Simulation summary

DFT-r2SCAN gives RuRhGa2 (P4/mmm, no. 123) an average DOS within approximately ±0.2 eV of the Fermi level of 0.298 states/eV per atom, a ⟨v_F⟩ of 7.155 10⁵ m/s, a Voigt–Reuss–Hill shear modulus of 102.9 GPa, an isotropic Young's modulus in the Voigt–Reuss–Hill (VRH) scheme of 267.4 GPa, an elastic constant C11 of 358.3 GPa and an elastic constant C12 of 150.7 GPa. AM05 gives YMn2GeSi (I4mm, no. 107) an E_form of -0.58 eV per atom. r²SCAN+rVV10 predicts that PoTeSe4 (P2/m) has a mixing enthalpy with respect to R-3m TeSe2 and R-3m PoSe2 of 2.106 meV atom⁻¹. DFT-PBEsol predicts that SrLa2S2F4 (I4/mmm, no. 139) (+0.5% isotropic strain within the (001) plane) (remark: without LO-TO splitting) has a highest Γ-point phonon frequency of 375 cm-1. rVV10 predicts that SnBr2 (C2/m, no. 12) (+0.75% uniaxial strain parallel to [100]) has an average volume per atom of 32.1 Å3/atom. DFT-PBEsol predicts that ordered Cd0.6Zn0.4Se0.8Te0.2 (Cm, no. 8) has a computed E_g^dir of 0.533 eV. DFT-PBEsol gives Ni5AuSn6 (R-3, no. 148) (-0.75% isotropic strain within the (0001) plane) (remark: without LO-TO splitting) a highest Γ-point phonon frequency of 255 cm-1. DFT-HSE06 predicts that ordered In0.5Al0.25Ga0.25Se (P1, no. 1) has a computed E_g^dir of 1.125 eV.